Q: What does PET-OMat-S (machine-learned potential) give for orthorhombic ZnCu₂Au₆ (Fmmm)?
A: The heat of formation is -0.10 eV/atom.

Q: What does HSE06 give for monoclinic Cu₁₀Pd₄CoFe (C2/m) (remark: doubtful: it includes the strain energy of another functional's geometry)?
A: The heat of formation is 0.00 eV/atom.

Task: estimate the r²SCAN result for ScZnAlSn (Pmmm).
Answer: heat of formation -0.37 eV/atom

Q: What does MACE-MPA-0 (machine-learned potential) give for tetragonal Mn₄WTi₅ (P4/mmm)?
A: The heat of formation is -0.20 eV/atom.

Task: estimate the PBEsol result for TaPt5 (P-62m).
Answer: heat of formation -0.49 eV/atom

Task: estimate the SevenNet-l3i5 (machine-learned potential) result for tetragonal Cd₅IrFe₄ (P4/mmm).
Answer: heat of formation 0.40 eV/atom

Q: What does r²SCAN give for rhombohedral Pb₂Ir₃Sc₂ (R3m)?
A: The heat of formation is -0.55 eV/atom.

Task: estimate the RPA@r2SCAN result for trigonal CaH₂Te₂ (P3̄m1).
Answer: heat of formation -0.55 eV/atom

Task: estimate the BEEF-vdW result for monoclinic Ir₂W (C2/m).
Answer: heat of formation -0.22 eV/atom

Q: What does HSE06 give for hexagonal TeSe (P6₃mc) (remark: doubtful: it includes the strain energy of another functional's geometry)?
A: The heat of formation is 0.38 eV/atom.

Task: estimate the BEEF-vdW result for Ta3TiW2C3 (P3m1).
Answer: heat of formation -0.47 eV/atom

Q: What does HSE06 give for monoclinic InScY₂N₄ (C2)?
A: The heat of formation is -1.38 eV/atom.

Task: estimate the r2SCAN+SOC result for monoclinic W₂ZrNbC₄ (P2/m).
Answer: heat of formation -0.37 eV/atom

Task: estimate the HSE06 result for VCr7 (I4/mmm) (remark: doubtful: the reference from which the result counts may be unsound).
Answer: heat of formation 0.86 eV/atom

Task: estimate the HSE06 result for trigonal Ga₂CuS₄ (P3̄m1) (remark: doubtful: it includes the strain energy of another functional's geometry).
Answer: heat of formation -0.53 eV/atom

Task: estimate the HSE06 result for monoclinic InSn₄AuSb₄ (P2) (remark: doubtful: it includes the strain energy of another functional's geometry).
Answer: heat of formation 0.13 eV/atom

Q: What does HSE06 give for KRuF6 (R-3) (remark: doubtful: it includes the strain energy of another functional's geometry)?
A: The heat of formation is -2.25 eV/atom.

Q: What does PBEsol give for tetragonal Mg₄PbS₃Se₂ (I4mm)?
A: The heat of formation is -1.15 eV/atom.

Q: What does LDA give for tetragonal Ni₅Hf₄Y (P4/mmm) (remark: doubtful: it includes the strain energy of another functional's geometry)?
A: The heat of formation is -0.42 eV/atom.

Q: What does SCAN+rVV10 give for tetragonal AlCu₂Pd (P4/mmm)?
A: The heat of formation is -0.48 eV/atom.

Q: What does HSE06 give for hexagonal AlGa₂N₂Sb (P6₃mc) (remark: doubtful: it includes the strain energy of another functional's geometry)?
A: The heat of formation is -0.27 eV/atom.

Q: What does MACE-MPA-0 (machine-learned potential) give for LaZnPO (R-3m)?
A: The heat of formation is -1.98 eV/atom.

Q: What does HSE06 give for tetragonal In₂Au₄Ca (I4/mmm)?
A: The heat of formation is -0.44 eV/atom.

Task: estimate the LDA result for C6H3F3 (C2/c) (remark: doubtful: it includes the strain energy of another functional's geometry).
Answer: heat of formation -0.44 eV/atom

Task: estimate the r2SCAN+D3(BJ) result for tetragonal Zn₃Sn₂CaO₆ (P4mm).
Answer: heat of formation -1.57 eV/atom

Q: What does r2SCAN+SOC give for rhombohedral Nb₄C₃P (R3̄m)?
A: The heat of formation is -0.70 eV/atom.

Q: What does LDA+SOC give for tetragonal Pd₂Pt₅Mg (I4/mmm)?
A: The heat of formation is -0.31 eV/atom.

Task: estimate the LDA result for monoclinic CdLi₄N₂ (C2/m) (remark: doubtful: it includes the strain energy of another functional's geometry).
Answer: heat of formation -0.48 eV/atom

Q: What does SOGGA give for cubic Ag₃Nb (Fm3̄m)?
A: The heat of formation is 0.32 eV/atom.

Task: estimate the LAK result for hexagonal Pt₃NbS₄Se₄ (P6̄m2) (remark: doubtful: it includes the strain energy of another functional's geometry).
Answer: heat of formation -0.10 eV/atom

Q: What does PET-OMAD-S (machine-learned potential) give for rhombohedral Al₄GaP₄Sb (R3m)?
A: The heat of formation is -0.40 eV/atom.

Task: estimate the BLYP result for Sr4PBr5 (C2/m).
Answer: heat of formation -2.20 eV/atom